LaGaAl (Pnma, No. 62) by DFT (r2SCAN) → reflectance dip wavelength 610 nm, reflectance at the local minimum of the reflection spectrum 54 %
NdBe13 (Fm-3c, No. 226) by DFT (r2SCAN) → reflectance dip wavelength 410 nm, reflectance at the local minimum of the reflection spectrum 42 %
LaZn2Ga2 (I4/mmm) by DFT (r2SCAN) → reflectance dip wavelength 510 nm, reflectance at the local minimum of the reflection spectrum 55 %
Hf2Ga (P6_3/mmc, No. 194) by DFT (r2SCAN) → reflectance dip wavelength 570 nm, reflectance at the local minimum of the reflection spectrum 46 %
Pd6GaAl5 (Immm, No. 71) by DFT (r2SCAN) → reflectance dip wavelength 510 nm, reflectance at the local minimum of the reflection spectrum 25 %
Ca6Au5As (Immm) by DFT (r2SCAN) → reflectance dip wavelength 440 nm, reflectance at the local minimum of the reflection spectrum 44 %
ScHfFeCo (F-43m, No. 216) by DFT (r2SCAN) → reflectance dip wavelength 510 nm, reflectance at the local minimum of the reflection spectrum 45 %
PdCr2S4 (Fd-3m, No. 227) by DFT (r2SCAN) → reflectance dip wavelength 420 nm, reflectance at the local minimum of the reflection spectrum 32 %
YMg11Pd (C2/m) by DFT (r2SCAN) → reflectance dip wavelength 620 nm, reflectance at the local minimum of the reflection spectrum 69 %
SrMgPdGe2 (I-4m2, No. 119) by DFT (r2SCAN) → reflectance dip wavelength 740 nm, reflectance at the local minimum of the reflection spectrum 35 %
ScTiAg (Cmcm, No. 63) by DFT (r2SCAN) → reflectance dip wavelength 570 nm, reflectance at the local minimum of the reflection spectrum 54 %
ScZrP (P-62m, No. 189) by DFT (r2SCAN) → reflectance dip wavelength 420 nm, reflectance at the local minimum of the reflection spectrum 36 %